AgCu (Pm-3m) by PBEsol => E_form 0.12 eV per atom
RbRhS2 (R-3m) by PET-MAD-S 1.6 (machine-learned potential) => C44 38.52 GPa, polycrystalline Poisson's ratio ν (Hill average) 0.266, polycrystalline P-wave velocity 4.958 km s⁻¹, polycrystalline shear wave velocity 2.800 km s⁻¹, Debye temperature from elastic constants 335.9 K
LiZr3 (Pmmn) by r²SCAN => cell volume per atom 21.5 Å³/atom
CaSnTi2O6 (Amm2) by PBEsol => directional harmonic mean hole mass ⟨1/mh*⟩⁻¹ 1.157 m_0, isotropic shear modulus μ (Hill approximation) 48.79 GPa, Hill Young's modulus EH 124.2 GPa, polycrystalline Poisson's ratio ν (Hill average) 0.273, polycrystalline P-wave velocity 5.816 km s⁻¹
ordered LiIn0.5Ga0.5SeTe (C2) by BLYP+U => computed minimum vertical band gap 1.695 eV
ordered CsSr0.5Ca0.5Cl3 (Fm-3m) by PET-MAD-S 1.6 (machine-learned potential) => isotropic shear modulus μ (Hill approximation) 12.42 GPa, Hill Young's modulus EH 31.89 GPa, C11 55.86 GPa, C12 8.91 GPa, C44 7.88 GPa, polycrystalline Poisson's ratio ν (Hill average) 0.284
MoPd3 (R-3m), +2.25% shear strain between [1-100] and [11-20] by SevenNet-l3i5 (machine-learned potential) (remark: without LO-TO splitting) => highest optical phonon frequency at Γ 225 cm^-1
In2BP3 (I-4m2) by PBEsol => lowest optical phonon frequency at Γ (imaginary shown as negative) 51.81 cm^-1, average κL at 300 K 11.40 W m-1 K-1, basal-plane (⊥ c) lattice thermal conductivity at T = 300 K 13.19 W m-1 K-1, Tr(κL)/3 at 300 K with zero isotopic mass variance 11.45 W m-1 K-1
ordered Al0.5Ga0.5Te (Cm) by r²SCAN+D3(BJ) => directional harmonic mean hole mass ⟨1/mh*⟩⁻¹ 0.591 m_0, highest Γ-point phonon frequency of the simulation cell 384.2 cm^-1, alloy formation enthalpy from the C2/m parent compounds GaTe and AlTe -13.05 meV/atom
LiZnSO4F (C2/c) by GW (G0W0 from r²SCAN) => computed energy gap 7.90 eV
CoAl3 (Cmcm) by BEEF-vdW => cell volume per atom 13.8 Å³/atom
LaPtSb (Cmcm) by r²SCAN+SOC => cell volume per atom 25.5 Å³/atom
YScCS (P-3m1) by AM05 => cell volume per atom 16.7 Å³/atom
ordered Pd2Si0.25Ge0.75 (I4mm) by HSE06 => E_form -0.70 eV per atom
PtPdSi (P4/nmm) by HSE06 (remark: without LO-TO splitting) => highest optical phonon frequency at Γ 479 cm^-1
CdIn2S4 (I-42m), +3% shear strain between [001] and [100] by r²SCAN => computed minimum vertical band gap 1.776 eV; vs observed: unstrained CdIn2S4 (spinel, Fd-3m): smallest direct gap = 2.62 eV (300 K, allowed transition, optical)